DFT results

crystal  space group  system  functional  remark  c-axis resistivity scaling figure of merit (ρ_0λ) [10⁻¹⁶ Ω m²]
Ti3MoRh2  P4/mmm  lattice fixed to that of Ti3MoCu2  DFT (PBEsol)  -  17.38
Rh5Ir  P4/mmm  -  r2SCAN meta-GGA  -  4.221
Ta3WMo2  P4/mmm  -  r2SCAN meta-GGA  -  8.076
Mg2MoPt3  P4/mmm  -  r2SCAN meta-GGA  -  16.83
Ca2CuN2  I4/mmm  -  r2SCAN meta-GGA  -  19.59
Ta2TiWC2  P3m1  -  r2SCAN meta-GGA  -  49.85
SrAl2SiSn  P3m1  -  r2SCAN meta-GGA  -  146.1
Sc2Ir3Ga  R-3m  -  r2SCAN meta-GGA  -  8.255
TaPd2P2  P-3m1  lattice fixed to that of ZrPd2P2  DFT (PBEsol)  -  10.81
Pd3In2  P-3m1  -  DFT (PBEsol)  -  11.72
AlB2  P6/mmm  -  DFT (PBEsol)  -  6.750
Ti3C2  P-3m1  lattice fixed to that of Zr3C2  r2SCAN meta-GGA  doubtful: a control may not isolate what it is meant to, or may not be quite as described  42.30